Simulation summary

Zn$_{2}$SSe in #156, biaxial ε$_{∥}$ = +1%, (0001) plane / r2SCAN / frequency of the lowest Γ-point optical mode (negative values denote imaginary frequencies) 63.11 cm-1
IrCu in #166 / PET-OMat-S (machine-learned potential) / frequency of the lowest Γ-point optical mode (negative values denote imaginary frequencies) 117.1 cm-1
Hg$_{2}$STe in #156 / Stillinger-Weber (force field) / frequency of the lowest Γ-point optical mode (negative values denote imaginary frequencies) 45.10 cm-1
Ag$_{3}$Y$_{2}$In$_{3}$ in #187 / PET-OMat-S (machine-learned potential) / frequency of the lowest Γ-point optical mode (negative values denote imaginary frequencies) -75.36 cm-1